{"compound": "Si2Se", "space_group": "P21/m", "method": "r²SCAN+rVV10", "cell volume per atom [A^3/atom]": 22.8}